First-principles data

## adjacent Fe-on-Mo and O-on-S substitution pair in suspended monolayer 2H-MoS2
r²SCAN+rVV10 + spin-orbit coupling results
remark: such values missed their lab check
transition level above valence band (-1/-2): 2.18 eV
transition level below conduction band (-1/-2): -0.45 eV
transition level relative to the vacuum level (-1/-2): -3.95 eV